At the r2SCAN level, Hf3Pt2AuZn3 (P-62m) shows a plasma frequency ωp of 3.68 eV, an RMS Fermi velocity of 3.91 ×10⁵ m/s, a product of electrical resistivity ρ and carrier mean free path λ of 17.3 ×10⁻¹⁶ Ω m², a minimum plasma frequency of 2.21 eV, a maximum Drude plasma frequency of 5.56 eV and a ρ × λ (best axis) of 8.62 ×10⁻¹⁶ Ω m².